With N12, we obtain for VIr2Te6 (No. 12) a theoretical band gap of 0.00 eV. Calculations on the (110) surface of Cs2SeCl6 (Fm-3m) (3.6 Å film) with r2SCAN meta-GGA yield a conduction band minimum below the vacuum level of 3.62 eV. With HSE06 hybrid DFT, we obtain for a neutral Li interstitial in TiHf2NbO8 (Cmmm) (24-atom cell, from the pure elements) (remark: doubtful: it includes the strain energy of another functional's geometry) an E_form of 0.19 eV. Calculations on the Y2ZrRh3(10-10) surface (No. 164) (16.3 Å slab) with HSE06 hybrid DFT yield a theoretical band gap of 0.00 eV.